First-principles data

- aqueous [Hf(C2H4NO2)(OH)(H2O)4]²⁺, pentagonal bipyramidal, singlet, ligand bound by 1 O on N and 1 carbonyl O, protonated at amide N; ligand, in any protonation state: acetohydroxamate: B3LYP-D4/C-PCM with 12 explicit outer waters mean bond length from Hf to the ligand's O on N 2.173 Å, mean bond length from Hf to the ligand's carbonyl O 2.221 Å, mean bond length from Hf to hydroxide 1.945 Å, mean bond length from Hf to water 2.222 Å, number of hydrogen bonds donated to the outer waters 8, number of hydrogen bonds accepted from the outer waters 3